First-principles data

Crystal  Case  Method  Remark  Result
rhombohedral LaAlO3  interstitial Be atom, in the lowest form on its migration path  DFT-PBEsol  rough, as the host's stress is far from linear; a rival form or path lies close; not checked against measurements  lowest principal value of the elastic dipole (positive if it expands the crystal) (charge +2, Fermi level at the valence band top) 2.0 eV; middle principal value of the elastic dipole (positive if it expands the crystal) (charge +2, Fermi level at the valence band top) 8.3 eV; highest principal value of the elastic dipole (positive if it expands the crystal) (charge +2, Fermi level at the valence band top) 31.8 eV
missing oxygen atom with 2 added hydrogen atoms near the Si(001)/Si4O5N2 interface  4.7 Å into the amorphous Si4O5N2 from interface 1  hybrid DFT (HSE06)  one site in one model; shallow levels aren't counted; its depth differs with its charge  stable charge across the gap of Si 0.00 e
c-BN  C atom occupying a B lattice site neighboring an O atom occupying a N lattice site, charge +1, C3v symmetry, atom: the defect's C, with 3 N as neighbours  DFT (r2SCAN)  -  on-site force constant (stiffest axis, with all other atoms held) 46.0 eV/Å²; on-site force constant (middle axis, with all other atoms held) 45.3 eV/Å²; on-site force constant (softest axis, with all other atoms held) 18.2 eV/Å²
β-Si3N4(0001) covered with NH2 (6.0 nm⁻²) and NH (6.0 nm⁻²)  band of the N-H stretch of hydrogen-bonded NH2 bonded to Hf and Si (one mode per cell) at the reacting site after the step N-H* + HfI4 → N-HfI3* + HI, 1.5 nm² cell  rev-vdW-DF2  not checked against measurements; the product may have lower forms  infrared intensity (per cell, field normal to the surface) 18 km/mol